Computed values

[HSE06] Ge, substitutional tantalum dopant, q = +1, off-site relaxation to a geometry resembling Ta_i + neighboring vacancy (remark: from a small supercell, whose images affect the defect strongly): distance from Ta to Ge (the 10th nearest Ge among the neighbors of Ta and of its starting site) = 4.44 Å, stretching force constant between Ta and Ge (the 10th nearest Ge among the neighbors of Ta and of its starting site) = 0.2 eV/Å²